DFT results

Calculations on tetragonal LaCr12 in I4/mmm with PET-OMat-S (machine-learned potential) yield a bulk modulus B0 of 160 GPa.